Calculated properties

| Formula | Space group | System | Functional | d$_{min}$(Rh–Rh) [Å] | d$_{min}$(Rh–Cu) [Å] | d$_{min}$(Cu–Cu) [Å] |
|---|---|---|---|---|---|---|
| Cu | #225 | Rh randomly substituted for Cu, concentration of 12.0 per 100 host sites | PBEsol | 2.54 | 2.51 | 2.47 |